DFT results

Task: estimate the r2SCAN+rVV10 result for ordered Sn0.75Ge0.25 (space group P-4m2).
Answer: volume 31.6 Å3/atom

Task: estimate the HSE06 result for MgCdSi2P4 (space group I-4).
Answer: volume 21.0 Å3/atom

Task: estimate the r2SCAN+rVV10 result for MoNb5 (space group C2/m).
Answer: volume 17.4 Å3/atom

Q: What does r2SCAN+rVV10 give for AlMg2CuSe4 (space group I-42m)?
A: The volume is 23.6 Å3/atom.